{"formula": "orthorhombic InGaAl2P4", "sg": "No. 38", "xc": "PET-OMAD-S (machine-learned potential)", "cell volume per atom [Å³/atom]": 22}
{"formula": "orthorhombic Al3PAs2", "sg": "No. 44", "case": "under biaxial strain of +3% in the (001) plane, other dimensions fixed", "xc": "HSE06", "theoretical lowest direct bandgap [eV]": 2.403}
{"formula": "hexagonal Ti5In", "sg": "No. 189", "case": "under biaxial strain of +1% in the (0001) plane, other dimensions fixed", "xc": "r²SCAN", "remark": "without LO-TO splitting", "maximum zone-center phonon frequency (no LO-TO splitting) [cm-1]": 249}
{"formula": "HIrS2", "sg": "P3m1", "xc": "HSE06", "theoretical E_g [eV]": 2.7}
{"formula": "tetragonal Au4SnSb", "sg": "No. 123", "xc": "HSE06", "heat of formation [eV/atom]": 0.0}
{"formula": "CaZnP", "sg": "C2/m", "case": "+3% uniaxial strain along [010]", "xc": "HSE12s", "theoretical E_g [eV]": 1.0}
{"formula": "tetragonal BaCu3In", "sg": "No. 107", "xc": "r2SCAN+SOC", "theoretical E_g [eV]": 0.0}
{"formula": "monoclinic Cd2Sn2BiAs3", "sg": "No. 5", "xc": "PBEsol", "remark": "without LO-TO splitting", "maximum zone-center phonon frequency (no LO-TO splitting) [cm-1]": 214}
{"formula": "monoclinic KRb2Sc3Te6", "sg": "No. 8", "xc": "PET-OMat-S (machine-learned potential)", "cell volume per atom [Å³/atom]": 34}
{"formula": "BaCu2SnS3Se", "sg": "P1", "xc": "PBEsol+D3(BJ)", "electron effective mass [m_e]": 0.26}
{"formula": "rhombohedral Al5As2Sb3", "sg": "No. 160", "xc": "optB88-vdW", "theoretical E_g [eV]": 0.6}
{"formula": "triclinic YSc5WO12", "sg": "No. 1", "xc": "PBEsol", "frequency of the lowest Γ-point optical mode (negative values denote imaginary frequencies) [cm-1]": 123.1, "orientationally averaged electronic relative permittivity ε_r,∞": 5.158, "n_∞ (orientational average)": 2.271}
{"formula": "TiVSi", "sg": "P4/nmm", "case": "-1% uniaxial strain along [100]", "xc": "HSE06", "near-Fermi-level density of states (DOS, window half-width ≈ 0.2 eV) [states/eV per atom]": 0.415, "energy difference ΔE with respect to the unstrained lattice [meV atom⁻¹]": -0.435, "σ_uniaxial (tensile > 0) [GPa]": 1.032}
{"formula": "rock-salt SnTe", "sg": "Fm-3m", "case": "+2% uniaxial strain along [110]", "xc": "PBEsol", "density ρ [g/cm3]": 6.583, "avg. NN distance r_NN [angstrom]": 3.135, "shortest center-to-vertex distance in the Sn coordination polyhedron [angstrom]": 3.135, "longest Sn bond length in the first coordination shell [angstrom]": 3.149, "average transverse strain [%]": -0.601, "observed": "unstrained SnTe (cubic, Fm-3m): density 6.45 g/cm³"}
{"formula": "MgRuGa", "sg": "Pmmm", "case": "+2.4% biaxial strain in the (100) plane, other dimensions held", "xc": "HSE06", "theoretical E_g [eV]": 0.0}
{"formula": "tetragonal Sr2LaCu", "sg": "No. 99", "xc": "r2SCAN+SOC", "near-Fermi-level density of states (DOS, window half-width ≈ 0.2 eV) [states/eV per atom]": 1.147}